Computed values

V14PdIr [Pm-3m] by r²SCAN → energy of mixing ΔE_mix (reference states: V7Ir and V7Pd, both in space group Im-3m) -4.284 meV atom⁻¹